## Ir(111) with a terrace F coverage of 1.0 nm⁻², etch step *IrF3 + *F → IrF4(g) (the Ir is an adatom, and takes F from the terrace), 1.02 nm² cell
r2SCAN+rVV10 results
remark: a structure isn't fully relaxed
Ir-F separation at the saddle point (bond formed in the reaction): 2.12 Å
lower bound on ν‡, the imaginary frequency at the saddle point: 85 cm⁻¹